Simulation summary

r2SCAN predicts that a (0001)-oriented hcp In surface in P63/mmc, No. 194 (film thickness 10.5 Å) has an average DOS within approximately ±0.2 eV of the Fermi level of 0.327 states/eV per atom.
SCAN predicts that AgCuAl2 in P4mm, No. 99 has an average DOS within approximately ±0.2 eV of the Fermi level of 0.352 states/eV per atom.
PBE+D3(BJ) gives a sheet of HfVS4 in P2/c, No. 13 (layer count 2) an average DOS within approximately ±0.2 eV of the Fermi level of 0.388 states/eV per atom, an electron spin polarization in an energy window around E_F of 93.76 % and a maximum atom-resolved spin moment of 1.012 μB.
r2SCAN predicts that the (10-10) surface of delta-AuSn in P63/mmc (11.5 Å film) has an average DOS within approximately ±0.2 eV of the Fermi level of 0.502 states/eV per atom.
PBE+SOC gives the (001) surface of rock-salt LaSe in Fm-3m (15.3 Å film) an average DOS within approximately ±0.2 eV of the Fermi level of 0.529 states/eV per atom.
LDA predicts that a (11-20)-oriented AlCu surface in P-6m2, No. 187 (film thickness 5.6 Å) has an average DOS within approximately ±0.2 eV of the Fermi level of 0.456 states/eV per atom.
LDA (VWN) predicts that a (001)-oriented bcc Ta surface (film thickness 11.5 Å) has an average DOS within approximately ±0.2 eV of the Fermi level of 1.087 states/eV per atom.
LDA predicts that a (001)-oriented HfTa2Si6 surface in C222, No. 21 (film thickness 19.9 Å) has an average DOS within approximately ±0.2 eV of the Fermi level of 0.419 states/eV per atom.
r²SCAN+SOC gives a sheet of ordered W0.5Mo0.5Te2 in Pmn21, No. 31 (number of layers: 1) an average DOS within approximately ±0.2 eV of the Fermi level of 0.158 states/eV per atom.
PBEsol predicts that a (111)-oriented L12 LaPd3 surface (film thickness 9.6 Å) has an average DOS within approximately ±0.2 eV of the Fermi level of 0.307 states/eV per atom.
r²SCAN+rVV10 predicts that a (010)-oriented PtCu3 surface in C2/m, No. 12 (film thickness 5.4 Å) has an average DOS within approximately ±0.2 eV of the Fermi level of 0.338 states/eV per atom.
PBEsol gives a (001)-oriented C54 TiSi2 surface in Fddd, No. 70 (film thickness 12.7 Å) an average DOS within approximately ±0.2 eV of the Fermi level of 0.562 states/eV per atom.